Compound, Symmetry, Case, Method, Remark, avg. 1NN shell distance (Ru site) [angstrom]
ordered RuMoSi1.5Ge0.5, P4mm, on the lattice of Co2Mo2Si3Ge, r2SCAN meta-GGA, doubtful: a label or description may not fit the structure that was computed, 2.619
LaYRu2CSi2, Cm, -, r2SCAN meta-GGA, -, 1.895